formula, symmetry, theory, bulk modulus B_0 [GPa], measured
perovskite KMgF3, Pm-3m, DFT-PBE, 67, "bulk modulus 75.6 GPa (perovskite, single crystal, 298 K, adiabatic, ultrasonic pulse)"
K₂ClF, P4/mmm, DFT-PBEsol, 23, -